Computed values

the reaction Ru(cod)(CO)3* → Ru(cyclo[CCH2CH2CHCHCH2CH2CH])(CO)3* + H* on Ru(0001) precovered with 10.1 H per nm², 1.59 nm² cell, cod: 1,5-cyclooctadiene by harmonic transition-state theory on RPBE//rev-vdW-DF2 (remark: the barrier may be far too high, as the path may not begin at the reactant's lowest pose; the search may have missed a lower arrangement of the layer; only an estimate, as no saddle converged; may be too fast, as any rise to the separated fragments isn't counted) → log10 of the reaction probability per collision from the gas (300 °C, if the layer doesn't block it) -7.2
the reaction AlH3(N(CH3)3)* → AlH3* + N(CH3)3* on Mo(110) precovered with 8.0 Cl per nm², 1.12 nm² cell by harmonic transition-state theory on rev-vdW-DF2 (remark: this method missed its lab check on clean surfaces' barriers; the barrier may be too high, as the path starts above the reactants' lowest state; the layer rearranges into a higher form than its reference, and a lower one may exist; only an estimate, as no saddle converged; may be too fast, as any rise to the separated fragments isn't counted) → log10 of the reaction probability per collision from the gas (300 °C, if the layer doesn't block it) -7.0
dissociation of adsorbed HI into adsorbed H and I on Rh(111) with 3.0 preadsorbed CH2CHCH2 per nm², 1.01 nm² cell by harmonic transition-state theory on rev-vdW-DF2 (remark: this method missed its lab check on clean surfaces' barriers; any barrier to entering the layer is left out; the saddle is mainly another motion than the bond's breaking) → log10 of the reaction probability per collision from the gas (300 °C, if the layer doesn't block it) 0.0
elementary reaction AlCpCl2* → AlCpCl* + Cl* at the Al/Ru-terminated (110) face of RuAl by harmonic transition-state theory on optB88-vdW//rev-vdW-DF2 (remark: the same calculation in rev-vdW-DF2 missed its lab check on barriers) → log10 of the reaction probability per collision from the gas (300 °C) 0.0